{"compound": "As2Se3", "system": "sheet, +2.4% uniaxial strain in its plane, at right angles to a shortest lattice vector", "method": "DFT-PBE", "CBM depth below vacuum [eV]": 4.53}
{"compound": "HfZrSe₄", "system": "2D form, +1% biaxial strain in its plane", "method": "HSE06@PBE", "CBM depth below vacuum [eV]": 4.67}
{"compound": "CdSeMoO₆", "system": "2D form", "method": "DFT (LDA)", "CBM depth below vacuum [eV]": 5.47}
{"compound": "InGaSe₂", "system": "2D form", "method": "DFT-HSE06", "remark": "doubtful", "CBM depth below vacuum [eV]": 3.96}
{"compound": "In2SeS", "system": "sheet", "method": "RPBE", "remark": "doubtful", "CBM depth below vacuum [eV]": 4.54}
{"compound": "BiSbI6", "system": "sheet, +2% uniaxial strain along a shortest lattice vector, other dimensions held", "method": "DFT (LDA)", "CBM depth below vacuum [eV]": 3.95}
{"compound": "GaS", "system": "2D form", "method": "HSE06@PBE", "CBM depth below vacuum [eV]": 3.46}
{"compound": "GaSe", "system": "2D form, +0.8% biaxial strain in its plane", "method": "DFT-PBE", "CBM depth below vacuum [eV]": 4.14}
{"compound": "Sc₂Sb₂SeS₃Te₂", "system": "2D form", "method": "DFT-r2SCAN", "remark": "doubtful", "CBM depth below vacuum [eV]": 4.67}
{"compound": "HfZrS4", "system": "sheet, +3% uniaxial strain in its plane, at right angles to a shortest lattice vector, other dimensions held", "method": "PBE+SOC", "CBM depth below vacuum [eV]": 5.19}
{"compound": "CdSc₂Se₄", "system": "2D form, on the lattice of MgSc2Se4", "method": "DFT-PBE", "CBM depth below vacuum [eV]": 4.20}
{"compound": "Sc₂SeTe₂", "system": "2D form, -2.4% uniaxial strain in its plane, at right angles to a shortest lattice vector", "method": "DFT-PBEsol", "remark": "doubtful", "CBM depth below vacuum [eV]": 4.82}
{"compound": "P2Se3", "system": "sheet, +1% uniaxial strain in its plane, at right angles to a shortest lattice vector", "method": "DFT-PBE", "CBM depth below vacuum [eV]": 3.62}
{"compound": "ZrPtS2Se2", "system": "sheet, on the lattice of ZrSnS2Se2", "method": "DFT-PBE", "remark": "doubtful", "CBM depth below vacuum [eV]": 5.20}
{"compound": "PtSe₂", "system": "2D form", "method": "DFT (LDA)", "CBM depth below vacuum [eV]": 4.61}
{"compound": "Mo2SeTe3", "system": "sheet", "method": "HSE06@PBE", "remark": "doubtful", "CBM depth below vacuum [eV]": 3.58}
{"compound": "WTeSe", "system": "sheet, +0.75% biaxial strain in its plane", "method": "HSE03", "CBM depth below vacuum [eV]": 3.36}
{"compound": "Bi2AsSb3Se4Te5", "system": "sheet, +2.4% uniaxial strain along a shortest lattice vector", "method": "PBEsol+D3", "remark": "doubtful", "CBM depth below vacuum [eV]": 4.42}
{"compound": "ZrSSe", "system": "2D form", "method": "rSCAN", "remark": "doubtful", "CBM depth below vacuum [eV]": 5.66}
{"compound": "Pb₃GeSSe₂Te", "system": "2D form", "method": "DFT-HSE06", "remark": "doubtful", "CBM depth below vacuum [eV]": 3.32}
{"compound": "SnGeBi₄Te₈", "system": "2D form, +2% uniaxial strain along a shortest lattice vector", "method": "DFT-PBE", "CBM depth below vacuum [eV]": 3.69}
{"compound": "As4Se3S3", "system": "sheet, +2% uniaxial strain along a shortest lattice vector, other dimensions held", "method": "DFT-PBE", "remark": "doubtful", "CBM depth below vacuum [eV]": 3.66}
{"compound": "BiSbTe₃", "system": "2D form", "method": "DFT-HSE06", "CBM depth below vacuum [eV]": 4.22}
{"compound": "AsCl₃", "system": "2D form", "method": "DFT-PBE", "CBM depth below vacuum [eV]": 4.34}